First-principles data

moncheite (platinum ditelluride), substitutional Ta on the Pt site, 1 in 9 / r²SCAN (remark: doubtful: it relaxed to a cell whose proportions differ from the given one's by over 8%) / energy of substitution 1.11 eV
monoclinic Hf₄S₅Te₃ [Pm], substitutional Sb on the Te site (site 3 of 3), 1 in 6 / PET-OMat-S (machine-learned potential) (remark: doubtful: it includes the strain energy of another functional's geometry) / energy of substitution 1.54 eV
akimotoite (magnesium metasilicate), substitutional Rh on the Mg site, 1 in 14 / BLYP (remark: doubtful: it includes the strain energy of another functional's geometry) / energy of substitution 6.62 eV
NiAs-type aluminium arsenide [P6₃/mmc], substitutional Ge on the As site, 1 in 36 / rVV10 (remark: doubtful: it includes the strain energy of another functional's geometry) / energy of substitution 0.90 eV
hexagonal AuAg₅ [P6̄2m], substitutional Zn on the Ag site (next to 9 Ag and 3 Au), 1 in 30 / SOGGA (remark: doubtful: it includes the strain energy of another functional's geometry) / energy of substitution -0.10 eV
Hg6SeTe5 [P2], I substituting for Te (site 1 of 3), 1 in 10 / GGA-PBEsol / energy of substitution -0.07 eV
trigonal Sn₅Ge₇ [P3], substitutional In on the Sn site (next to 1 Ge and 3 Sn), 1 in 15 / r²SCAN / energy of substitution 0.20 eV
rhombohedral Cs₃TeO₃F₃ [R3], substitutional S on the O site, 1 in 9 / r²SCAN-L (remark: doubtful: it includes the strain energy of another functional's geometry) / energy of substitution 1.87 eV